First-principles data

Calculations on Nb2CuGa [P4/mmm, No. 123] with DFT (r2SCAN) yield an absorptive part ε2 of the interband dielectric function averaged from 800 to 2500 nm of 33. Calculations on Ru2Ge3 [P-4c2] with DFT (r2SCAN) yield a mean atoms-in-molecules (AIM) basin volume for Ru of 16.3 Å3 and a mean atoms-in-molecules (AIM) basin volume for Ge of 14.6 Å3. Calculations on KPuGeS3 [P21/m] with r2SCAN+rVV10 yield a valence band effective density of states Nv at 300 K of 7.9e+20 cm⁻³, a VB1–VB2 splitting in the spin channel of the VBM of 0.00 eV and an energy spacing ΔE between the α- and β-spin valence-band tops of 0.74 eV. Calculations on SnV2Cl6 [C2/m, No. 12] with r2SCAN+U+rVV10 yield a computed energy gap of 2.2 eV. With DFT (r2SCAN), we obtain for Ag6OF4 [Cc, No. 9] a Vzz at the O nucleus of -8.61 ×10²¹ V/m², a quadrupole asymmetry parameter for oxygen of 0.86, an O quadrupolar coupling magnitude of 5.33 MHz and a maximum oxygen nuclear quadrupole resonance (NQR) frequency of 1.44 MHz. With DFT (r2SCAN), we obtain for FeRh4CuAl2 [P4/mmm] a d ln M/d ln V of 0.53 and a bulk modulus (K) of 215 GPa. With r2SCAN with spin–orbit coupling, we obtain for NaTlBa2Br6 [R3, No. 146] a valence-band spin splitting of 20 meV, a valence-band spin-splitting strength αv of 0.09 eV Å, a conduction-band spin splitting of 11 meV and a CB spin-splitting coefficient α of 0.15 eV Å. With DFT (r2SCAN), we obtain for MoNiPt6 [C2/m, No. 12] a modulus of elasticity in shear of 96.4 GPa, a Young's modulus E of 257 GPa, a Poisson ratio of 0.33, a ρ_calc of 18.6 g/cm³, a bulk modulus (K) of 260 GPa and an elastic anisotropy index Aᵁ of 0.51. Calculations on SrEuO(BO3) [Pnma, No. 62] with DFT (r2SCAN) yield a Vzz at the Sr nucleus of -9.15 ×10²¹ V/m², a quadrupole asymmetry parameter for strontium of 0.08, a Sr quadrupolar coupling magnitude of 67.4 MHz, a maximum strontium nuclear quadrupole resonance (NQR) frequency of 11.2 MHz, a Vzz at the B nucleus of 2.68 ×10²¹ V/m² and a quadrupole asymmetry parameter for boron of 0.01. Calculations on CoFeS4 [P21/c, No. 14] with DFT (r2SCAN) yield a Vzz at the Co nucleus of -2.81 ×10²¹ V/m², a quadrupole asymmetry parameter for cobalt of 0.55, a Co quadrupolar coupling magnitude of 28.5 MHz, a maximum cobalt nuclear quadrupole resonance (NQR) frequency of 5.91 MHz, a Vzz at the Fe nucleus of -2.85 ×10²¹ V/m² and a quadrupole asymmetry parameter for iron of 0.36. With r2SCAN shifted to the HSE06 gap, we obtain for SrHoIO6 [P-31c, No. 163] (remark: 4f levels left out) a direct absorption onset at α = 1 μm⁻¹ of 5.09 eV, a computed blueshift of the absorption onset from the bandgap of 0.56 eV, a direct absorption onset at α = 10 μm⁻¹ of 5.53 eV, an α_dir(589 nm) of 0.00 per μm and an ideal solar cell efficiency for a 0.5 μm thick absorber with direct absorption only of 0.0 %. Calculations on NiIr2Se5 [Cmcm, No. 63] with r2SCAN+rVV10 yield an unsigned on-site spin magnetic moment (Ni, w/ SOC) of 0.58 μB.